First-principles data

Calculations on a defect pair of vanadium on the Si site and the Si vacancy in 4H-SiC (on the hexagonal site of Si and the quasi-cubic site of Si, net spin 1 μB at charge -2 and 0 μB at charge -3) with hybrid DFT (HSE06) (remark: the spin is unsure; may be a broken-symmetry spin state; such energies were too low in their lab check) yield a vertical emission energy if radiative (electron capture at charge -2) of 0.11 eV, a vertical photoionization energy (electron release from charge -3) of 0.85 eV, a vertical emission energy if radiative (hole capture at charge -3) of 2.29 eV and a vertical photoionization energy (hole release from charge -2) of 3.03 eV.

With hybrid DFT (HSE06), we obtain for Tc on the In site (Tc_In) in bixbyite In2O3 (on the In site with 6 O neighbours at a mean 2.18 Å, net spin 2 μB at charge +2 and 3 μB at charge +1, in a metastable form at charge +2) (remark: such energies were too low in their lab check) a vertical emission energy if radiative (electron capture at charge +2) of 0.78 eV and a vertical photoionization energy (electron release from charge +1) of 2.56 eV.

With HISS, we obtain for the Al–vacancy complex (Al_C–V_C) in cubic C (Fd-3m, No. 227) (net spin 0 μB at charge +1 and 1 μB at charge 0) (remark: such values missed their lab check) a vertical emission energy if radiative (electron capture at charge +1) of 4.87 eV, a vertical photoionization energy (electron release from charge 0) of 5.41 eV, a vertical emission energy if radiative (hole capture at charge 0) of 0.61 eV and a vertical photoionization energy (hole release from charge +1) of 1.14 eV.

With DD-r2SCAN, we obtain for interstitial Fe in monoclinic HfO2 (P21/c) (net spin 3 μB at charge +3 and 4 μB at charge +2) (remark: a lower electronic state was found; the host also self-traps holes; such values missed their lab check) a vertical emission energy if radiative (hole capture at charge +2) of 0.74 eV and a vertical photoionization energy (hole release from charge +3) of 3.54 eV.

Calculations on interstitial C in monoclinic ZrO2 (P21/c) (net spin 1 μB at charge +1 and 0 μB at charge 0) with DD-r2SCAN (remark: one charge is never the lowest (negative U); such values missed their lab check) yield a vertical emission energy if radiative (electron capture at charge +1) of 0.52 eV and a vertical photoionization energy (electron release from charge 0) of 3.37 eV.

With DD-r2SCAN, we obtain for P on O's site in β-Ga2O3 (C2/m) (on the O site with 3 Ga neighbours at a mean 1.91 Å, net spin 0 μB at charge +3 and 1 μB at charge +2, in a metastable form at charge +3) (remark: it has rearranged away from the named sites; a lower electronic state was found; one charge is never the lowest (negative U); the host also self-traps holes; such values missed their lab check) a vertical emission energy if radiative (hole capture at charge +2) of 0.87 eV.

Calculations on the Ge–P complex (Ge_Si–P_Si) in beta-Si3N4 (net spin 0 μB at charge +1 and 1 μB at charge 0) with hybrid DFT (HSE06) (remark: one charge is never the lowest (negative U); such energies were too low in their lab check) yield a vertical emission energy if radiative (electron capture at charge +1) of 0.15 eV, a vertical photoionization energy (electron release from charge 0) of 2.73 eV, a vertical emission energy if radiative (hole capture at charge 0) of 3.04 eV and a vertical photoionization energy (hole release from charge +1) of 5.62 eV.

With HISS, we obtain for Fe on Y's site in cubic Y2O3 (Ia-3) (on the Y site with 6 O neighbours at a mean 2.28 Å, net spin 4 μB at charge +1 and 5 μB at charge 0) (remark: such values missed their lab check) a vertical emission energy if radiative (electron capture at charge +1) of 3.90 eV.

With HISS, we obtain for the Ga–Mn complex (Ga_Si–Mn_i) in diamond cubic Si (net spin 5 μB at charge +1 and 4 μB at charge 0) (remark: such values missed their lab check) a vertical emission energy if radiative (electron capture at charge +1) of 0.18 eV, a vertical photoionization energy (electron release from charge 0) of 0.36 eV, a vertical emission energy if radiative (hole capture at charge 0) of 1.06 eV and a vertical photoionization energy (hole release from charge +1) of 1.25 eV.

With DD-r2SCAN, we obtain for Al on Si's site next to Ge on Si's site in alpha-quartz SiO2 (P3221) (net spin 1 μB at charge 0 and 0 μB at charge -1) (remark: such values missed their lab check) a vertical emission energy if radiative (electron capture at charge 0) of 5.75 eV, a vertical photoionization energy (electron release from charge -1) of 8.95 eV, a vertical emission energy if radiative (hole capture at charge -1) of 1.63 eV and a vertical photoionization energy (hole release from charge 0) of 4.83 eV.

Calculations on the F–vacancy complex (F_O–V_Zn) in wurtzite ZnO (P6_3mc, No. 186) (net spin 1 μB at charge 0 and 0 μB at charge -1) with hybrid DFT (HSE06) (remark: such energies were too low in their lab check) yield a vertical emission energy if radiative (electron capture at charge 0) of 0.92 eV, a vertical photoionization energy (electron release from charge -1) of 2.32 eV, a vertical emission energy if radiative (hole capture at charge -1) of 0.22 eV and a vertical photoionization energy (hole release from charge 0) of 1.63 eV.

With hybrid DFT (HSE06), we obtain for N on the O site (N_O) in θ-Al2O3 (on the O site with 3 Al neighbours at a mean 1.79 Å, net spin 0 μB at charge +1 and 1 μB at charge 0) (remark: a lower electronic state was found; such energies were too low in their lab check) a vertical emission energy if radiative (electron capture at charge +1) of 0.73 eV and a vertical photoionization energy (hole release from charge +1) of 5.85 eV.

With HISS, we obtain for Ga on the Sn site (Ga_Sn) in rutile SnO2 (P4_2/mnm, No. 136) (net spin 2 μB at charge +1 and 1 μB at charge 0, in a metastable form at charge 0) (remark: such values missed their lab check) a vertical emission energy if radiative (electron capture at charge +1) of 1.45 eV and a vertical photoionization energy (hole release from charge +1) of 2.60 eV.

With hybrid DFT (HSE06), we obtain for Zn on Ti's site in rutile TiO2 (P42/mnm) (net spin 1 μB at charge -1 and 0 μB at charge -2) (remark: one charge is never the lowest (negative U); depends on the cell's size; such energies were too low in their lab check) a vertical emission energy if radiative (electron capture at charge -1) of 1.61 eV.

Calculations on the vacancy–vacancy complex (V_O–V_O) in ordered Hf0.5Zr0.5O2 (Pc, No. 7) (on the O site with 2 Hf + 2 Zr neighbours at a mean 2.19 Å and the O site with 2 Hf + 2 Zr neighbours at a mean 2.19 Å, net spin 0 μB at charge 0 and 1 μB at charge -1, in a metastable form at charge 0) with HISS (remark: one charge is never the lowest (negative U); such values missed their lab check) yield a vertical emission energy if radiative (electron capture at charge 0) of 0.10 eV and a vertical photoionization energy (electron release from charge -1) of 1.60 eV.

Calculations on Co on the Mg site (Co_Mg) in cubic MgO (Fm-3m, No. 225) (net spin 3 μB at charge 0 and 2 μB at charge -1) with DFT (r2SCAN) (remark: such energies were too low in their lab check) yield a vertical emission energy if radiative (electron capture at charge 0) of 0.45 eV, a vertical photoionization energy (electron release from charge -1) of 2.78 eV, a vertical emission energy if radiative (hole capture at charge -1) of 2.91 eV and a vertical photoionization energy (hole release from charge 0) of 5.24 eV.

With hybrid DFT (HSE06), we obtain for N on O's site in rutile GeO2 (P42/mnm) (net spin 1 μB at charge +4 and 0 μB at charge +3, in a metastable form at charge +3) (remark: it has rearranged away from the named sites; the same atoms are lower as another defect; one charge is never the lowest (negative U); such energies were too low in their lab check) a vertical emission energy if radiative (electron capture at charge +4) of 1.40 eV and a vertical photoionization energy (hole release from charge +4) of 2.38 eV.

Calculations on the Fe–vacancy complex (Fe_Ga–V_Ga) in wurtzite GaN (net spin 3 μB at charge +1 and 2 μB at charge 0) with hybrid DFT (HSE06) (remark: the spin is unsure; may be a broken-symmetry spin state; such energies were too low in their lab check) yield a vertical emission energy if radiative (electron capture at charge +1) of 2.13 eV, a vertical photoionization energy (electron release from charge 0) of 2.98 eV, a vertical emission energy if radiative (hole capture at charge 0) of 0.24 eV and a vertical photoionization energy (hole release from charge +1) of 1.08 eV.

Calculations on C on the O site (C_O) in A-type La2O3 (net spin 1 μB at charge +3 and 2 μB at charge +2, in a metastable form at charge +3) with DFT (r2SCAN) (remark: one charge is never the lowest (negative U); the host also self-traps holes; such energies were too low in their lab check) yield a vertical emission energy if radiative (hole capture at charge +2) of 0.21 eV and a vertical photoionization energy (hole release from charge +3) of 2.35 eV.

Calculations on the W vacancy (V_W) in 2H-WS2 (P6_3/mmc, No. 194) (net spin 0 μB at charge 0 and 1 μB at charge -1) with HISS (remark: such values missed their lab check) yield a vertical emission energy if radiative (electron capture at charge 0) of 1.34 eV, a vertical photoionization energy (electron release from charge -1) of 1.51 eV, a vertical emission energy if radiative (hole capture at charge -1) of 0.13 eV and a vertical photoionization energy (hole release from charge 0) of 0.31 eV.

With DD-r2SCAN, we obtain for the H interstitial (H_i) in zincblende BAs (net spin 0 μB at charge +1 and 1 μB at charge 0) (remark: such values missed their lab check) a vertical emission energy if radiative (electron capture at charge +1) of 1.04 eV, a vertical photoionization energy (electron release from charge 0) of 1.50 eV, a vertical emission energy if radiative (hole capture at charge 0) of 0.38 eV and a vertical photoionization energy (hole release from charge +1) of 0.84 eV.